DFT results

ordered GeS₁.₅Se₀.₅, nanosheet, using the Sn₂S₃Se cell parameters
functional: DFT (PBEsol)
mean nearest-neighbor separation: 2.491 Å
vertical distance between the top and bottom atoms: 2.781 Å
mean Ge-site bond distance (CN = 6): 2.518 Å

Zr₂GeSiO₈ [I4̄], +2.4% axial strain along [110] at fixed cross-section
functional: DFT (PBE)
mean nearest-neighbor separation: 1.810 Å
minimum distance from O to its nearest neighbors: 1.679 Å
distance from oxygen to the furthest atom in its first coordination sphere: 1.802 Å

HfSnSSe₃, nanosheet
functional: r2SCAN meta-GGA
mean nearest-neighbor separation: 2.618 Å
vertical distance between the top and bottom atoms: 3.135 Å
cell length a: 3.748 Å
lattice parameter b: 6.629 Å
mean Hf-site bond distance (CN = 6): 2.648 Å

FeMnTa [Amm2], -3% axial strain along [100] at fixed cross-section
functional: DFT (PBEsol)
mean nearest-neighbor separation: 2.428 Å
minimum distance from Mn to its nearest neighbors: 2.264 Å
distance from manganese to the furthest atom in its first coordination sphere: 2.435 Å

Ni₃PtGeSi₃ [Pm], +3% axial strain along [100] at fixed cross-section
functional: DFT (PBEsol)
mean nearest-neighbor separation: 2.339 Å
minimum distance from Ni to its nearest neighbors: 2.258 Å
distance from nickel to the furthest atom in its first coordination sphere: 2.851 Å

ordered AlP₀.₅As₀.₅ [Cm], using the Ga₂PAs cell parameters
functional: DFT (PBE)
mean nearest-neighbor separation: 2.412 Å
mean Al-site bond distance (CN = 4): 2.436 Å

Y2Sc3N5 [R-3m], -2.25% biaxial strain in the (10-10) plane, other dimensions held
functional: DFT (PBEsol)
mean nearest-neighbor separation: 2.253 Å
minimum distance from N to its nearest neighbors: 2.231 Å
distance from nitrogen to the furthest atom in its first coordination sphere: 2.350 Å

ZnK₄P₂ [R3̄m], [0001]–[11̄00] shear strain: +3%
functional: r2SCAN meta-GGA
mean nearest-neighbor separation: 2.821 Å
minimum distance from Zn to its nearest neighbors: 2.194 Å
distance from zinc to the furthest atom in its first coordination sphere: 2.194 Å